Li5Sn2 (R-3m), neutral Li vacancy (next to 5 Li and 3 Sn), 28-atom cell, Sn-rich by r²SCAN+rVV10 (remark: doubtful: it includes the strain energy of another functional's geometry) → ΔEf 0.37 eV
CdPtF6 (R-3), substitutional Au impurity at the Cd site, 1-in-4 replacement by WC → M_tot per cell 1 Bohr magnetons, highest spin magnetic moment among all atomic sites 0.486 Bohr magnetons
Ga3Al3Sb3BiAs2 (Cm) by PET-MAD-S 1.6 (machine-learned potential) → formation enthalpy -0.29 eV/atom
ordered W0.5Mo0.5O3 (Pmn21) by HSE06@PBE → calculated Eg (direct) 3.688 eV